| Formula | Space group | Method | Result |
|---|---|---|---|
| gold gallium telluride (AuGa5Te8) | No. 111 | r2SCAN+rVV10 | average Bader volume of Au 28.7 Å^3; average Bader volume of Ga 18.3 Å^3; average Bader volume of Te 38.1 Å^3 |
| ScPd4Ga intermetallic | No. 12 | r2SCAN meta-GGA | unscreened free-carrier plasma energy ħω_p 4.83 eV; smallest eigenvalue of the unscreened plasma frequency tensor 4.62 eV; plasmonic quality factor −ε_1/ε_2 at 633 nm 0.05; solar absorptance of an opaque sample 42 %; visible transmittance T_vis at a film thickness of 10 nm 26 %; width of the energy range where the principal components of Re ε differ in sign 0.00 eV |